Computed values

Within r2SCAN, In0.27Zn0.27Al0.25Sn0.21O1.47 glass (remark: a learned potential made the glass) is found to have an ε_s of 12.701.
SiAlCaOxNy glass (Si:Al:Ca = 46:35:19, O:N = 68:32) was studied in r2SCAN (remark: a learned potential made the glass), where its ε_s equals 8.945.
Within r2SCAN, Si–N–H glass (34 at.% Si, 28 at.% N and 38 at.% H, 1.779 g/cc) (remark: a learned potential made the glass) is found to have an ε_s of 4.949.
In0.51Sn0.32Ga0.17O1.66 glass was studied in r2SCAN (remark: a learned potential made the glass), where its ε_s equals 14.086.
Within r2SCAN, a-Ti-Hf-Zr-O (cation ratio Ti:Hf:Zr = 78:16:6) (remark: a learned potential made the glass) is found to have an ε_s of 29.355.
amorphous Sn59Mg21Si20 oxide was studied in r2SCAN (remark: a learned potential made the glass), where its ε_s equals 11.884.
HfSiYOxNy glass (Hf:Si:Y = 80:12:8, O:N = 66:34) was studied in r2SCAN (remark: a learned potential made the glass), where its ε_s equals 21.242.
Within r2SCAN, Ti0.57Ge0.35Ta0.08O2.04 glass (remark: a learned potential made the glass) is found to have an ε_s of 15.936.
As32Ge31Te37 glass was studied in r2SCAN (remark: a learned potential made the glass), where its ε_s equals 24.448.
Within r2SCAN, Si0.47Zn0.36Al0.17O1.555 glass (remark: a learned potential made the glass) is found to have an ε_s of 6.849.
Within r2SCAN, Zn0.76Sn0.24O1.24 glass (remark: a learned potential made the glass) is found to have an ε_s of 14.321.
B0.45Zn0.22Al0.17Ca0.16O1.31 glass was studied in r2SCAN (remark: a learned potential made the glass), where its ε_s equals 7.815.
Ta0.82Zr0.12Ti0.06O2.41 glass was studied in r2SCAN (remark: a learned potential made the glass), where its ε_s equals 17.672.
Within r2SCAN, Si0.44Al0.25B0.23Zn0.08O1.68 glass (remark: a learned potential made the glass) is found to have an ε_s of 5.166.
Within r2SCAN, amorphous Hf52Al38Lu10 oxide (remark: a learned potential made the glass) is found to have an ε_s of 14.711.
Within r2SCAN, Si–N–H glass (50 at.% Si, 38 at.% N and 12 at.% H, 2.346 g/cc) (remark: a learned potential made the glass) is found to have an ε_s of 9.420.
Within r2SCAN, amorphous Hf61La39 oxide (remark: a learned potential made the glass) is found to have an ε_s of 22.772.
Ta0.77Ga0.18Nb0.05O2.32 glass was studied in r2SCAN (remark: a learned potential made the glass), where its ε_s equals 15.601.
Within r2SCAN, amorphous Hf56Si39Y5 oxide (remark: a learned potential made the glass) is found to have an ε_s of 12.578.
Ta0.76Ba0.17Ti0.07O2.21 glass was studied in r2SCAN (remark: a learned potential made the glass), where its ε_s equals 20.278.
In0.95Zr0.05O1.525 glass was studied in r2SCAN (remark: a learned potential made the glass), where its ε_s equals 17.487.
Within r2SCAN, SiLaSrOxNy glass (Si:La:Sr = 82:13:5, O:N = 34:66) (remark: a learned potential made the glass) is found to have an ε_s of 10.452.
Within r2SCAN, amorphous Ge35As24Te28Se13 (remark: a learned potential made the glass) is found to have an ε_s of 20.526.
Within r2SCAN, amorphous Si68B22Mg10 oxide (remark: a learned potential made the glass) is found to have an ε_s of 4.340.
Within r2SCAN, non-crystalline Al₂O₃–GeO₂–La₂O₃ (77.3 mol% Al₂O₃, 18.2 mol% GeO₂, 4.5 mol% La₂O₃) (remark: a learned potential made the glass) is found to have an ε_s of 10.128.
Within r2SCAN+rVV10, Ge16S34Te50 glass (remark: a learned potential made the glass; the alloy has partly unmixed) is found to have an ε(0) of 17.9.
Within r2SCAN, Zn0.51In0.4Sn0.09O1.29 glass (remark: a learned potential made the glass) is found to have an ε_s of 15.316.
Within r2SCAN, In0.79Ge0.21O1.605 glass (remark: a learned potential made the glass) is found to have an ε_s of 14.610.
amorphous Si82Y18 oxide was studied in r2SCAN (remark: a learned potential made the glass), where its ε_s equals 5.796.
Within r2SCAN, HfSiOxNy glass (Hf:Si = 80:20, O:N = 52:48) (remark: a learned potential made the glass) is found to have an ε_s of 20.849.
Within r2SCAN, Ti0.34La0.08Te0.58O1.96 glass (remark: a learned potential made the glass) is found to have an ε_s of 24.613.
Zn0.59In0.22Sn0.12Ga0.07O1.265 glass was studied in r2SCAN (remark: a learned potential made the glass), where its ε_s equals 13.425.